| Formula | Space group | Case | Theory | Remark | Result |
|---|---|---|---|---|---|
| CuAuRb2Se2 | C2/m, monoclinic | uniaxial [100] strain of +1% | MGGAC | - | calculated band gap E_g 1.93 eV |
| Au8SF6 | R-3 | - | B3LYP+SOC | - | volume 18.2 Å³ per atom |
| In2Ni2Co | P3m1, trigonal | - | DFT (r2SCAN) | doubtful; without LO-TO splitting | top zone-centre optical mode 244 cm-1 |
| Hf2InN | R-3m | - | rev-vdW-DF2 | - | volume 16.7 Å³ per atom |